{"formula": "MgAg2", "sg": "Immm", "case": "(001) surface, 4.4 Å film", "xc": "EAM (force field)", "specific surface energy [J m-2]": 1.12}
{"formula": "CsCl-type FeAl(110) surface", "case": "16.3 Å thick", "xc": "EAM (force field)", "specific surface energy [J m-2]": 1.25}
{"formula": "La₃Pb₇(100) surface", "sg": "Cmmm, No. 65", "case": "9.5 Å thick", "xc": "DFT-PBEsol", "specific surface energy [J m-2]": 0.76}
{"formula": "BaPtSi₃(100) surface", "sg": "I4mm, No. 107", "case": "4.4 Å thick", "xc": "DFT-r2SCAN", "remark": "doubtful: it includes the strain energy of another functional's geometry", "specific surface energy [J m-2]": 0.82}
{"formula": "Mg5ZnO6", "sg": "Cmmm", "case": "(010) surface, 12.7 Å film", "xc": "DFT (LDA)", "remark": "doubtful: it includes the strain energy of another functional's geometry", "specific surface energy [J m-2]": 1.30}
{"formula": "CrS₂(110) surface", "sg": "I-42d, No. 122", "case": "9.0 Å thick", "xc": "DFT-PBE", "specific surface energy [J m-2]": 0.27}
{"formula": "PtCuSn₂(11-20) surface", "sg": "P-3m1, No. 164", "case": "4.1 Å thick", "xc": "DFT-PBE", "remark": "doubtful: it includes the strain energy of another functional's geometry", "specific surface energy [J m-2]": 0.89}
{"formula": "SnSi₃CGe₃(010) surface", "sg": "Cm, No. 8", "case": "9.6 Å thick", "xc": "DFT-PBE", "remark": "doubtful: it includes the strain energy of another functional's geometry", "specific surface energy [J m-2]": 1.08}
{"formula": "CsCl-type LaHg", "sg": "Pm-3m", "case": "(110) surface, 8.3 Å film", "xc": "MACE-MPA-0 (machine-learned potential)", "specific surface energy [J m-2]": 0.64}
{"formula": "RhAl₃(110) surface", "sg": "P4/mmm, No. 123", "case": "4.0 Å thick", "xc": "DFT-PBE", "specific surface energy [J m-2]": 1.44}
{"formula": "TaW(010) surface", "sg": "Cmmm, No. 65", "case": "11.6 Å thick", "xc": "SevenNet-0 (machine-learned potential)", "specific surface energy [J m-2]": 2.59}
{"formula": "carobbiite (KF)", "case": "(001) facet, 15.9 Å thick", "xc": "DFT-PBEsol", "specific surface energy [J m-2]": 0.19}